Simulation summary

r2SCAN run on tetragonal Al2Ga2K [I4/mmm, No. 139] finished: electron-phonon resistivity at 300 K = 13.6 micro-ohm cm
r2SCAN run on cubic SnAuSe [P213, No. 198] finished: magnetic moment = 0.00 Bohr magnetons per atom